{"formula": "α-quartz O2Si", "sg": "No. 154", "case": "Mg substituting for Si neighboring B substituting for Si, charge 0, spin 1/2, about C1 symmetry, nucleus: O with 1 O at 1.33 Å and 1 Si at 1.72 Å, 1.33 Å from the atom with the most spin", "xc": "r2SCAN on HSE06 geometries", "remark": "in a test radical the isotropic part was over 25% off the all-electron value", "isotropic ¹⁷O hyperfine coupling a [MHz]": -45.8, "axial ¹⁷O hyperfine coupling b (A∥ = a + 2b) [MHz]": -61.5}
{"formula": "amorphous InGaZnO4", "case": "In atom (bonded to 6 O at 2.11 to 2.33 Å), defect-free, quenched sample 4", "xc": "r2SCAN with semicore states", "remark": "such values missed their lab check, which had only other elements; a learned potential made the glass", "quadrupole coupling C_Q of ¹¹⁵In [MHz]": -168}
{"formula": "clean a-HfO2", "case": "reaction Hf* + Hhfac(g) → Hf(hfac)* + H* (on O) at a top Hf atom (originally bonded to 5 O), 1.19 nm² cell", "xc": "r2SCAN+rVV10", "remark": "not checked against measurements; one patch of a glass that a learned potential made", "reaction energy of the ligand's uptake [eV]": -3.40}
{"formula": "HCN* dissociation to CH* + N* on F/Ru(0001) with 7.9 F atoms/nm²", "case": "1.02 nm² cell", "xc": "harmonic transition-state theory on rev-vdW-DF2", "remark": "this method missed its lab check on clean surfaces' barriers; the layer rearranges into a higher form than its reference, and a lower one may exist; the barrier may be too low, as DFT didn't follow the whole path", "log10 of the forward rate constant in s⁻¹ (200 °C)": 3.6, "log10 of the forward rate constant in s⁻¹ (300 °C)": 5.1, "log10 of the forward rate constant in s⁻¹ (400 °C)": 6.2, "log10 of the backward rate constant in s⁻¹ (300 °C, per site at unit coverages)": -5.5}